Simulation summary

According to DFT-PBEsol, the (10-10) surface of MnNbAs2 (P-3m1) (9.3 Å film) has a density of states within about 0.2 eV of the Fermi level of 0.729 states/eV per atom, a spin polarisation near the Fermi level of -32.01 % and a largest spin moment on one atom of 3.602 μB.
According to DFT (LDA), ordered WSi0.5Ge1.5(0 1 0) (Amm2, No. 38) (9.4 Å thick film) has a density of states within about 0.2 eV of the Fermi level of 0.584 states/eV per atom.
At the DFT (LDA) level, gallium(0 1 0) (Cmce, No. 64) (7.6 Å thick film) shows a density of states within about 0.2 eV of the Fermi level of 0.568 states/eV per atom.
According to DFT-PBE, intermetallic Ir5CoAl6(0 1 0) (Cmmm, No. 65) (12.7 Å thick film) has a density of states within about 0.2 eV of the Fermi level of 0.326 states/eV per atom, a spin polarisation near the Fermi level of -1.53 % and a largest spin moment on one atom of 0.236 μB.